Computed values

formula & symmetry & theory & result & experimental value \\
\hline
Cu-Al compound CuAl & Pnma, orthorhombic & DFT (r2SCAN) & ρ 5.65 g/cm³; energy of cohesion 3.95 eV atom⁻¹; total density of states (TDOS) at EF 0.206 per eV per atom & CuAl (body-centered orthorhombic): density 5.13 g/cm³ \\
CaBi(PO₄)Cl₂ & P-1, triclinic & DFT (r2SCAN) & ρ 4.06 g/cm³; energy above the lowest-energy combination of other phases 32 meV/atom; energy of cohesion 4.72 eV atom⁻¹ & - \\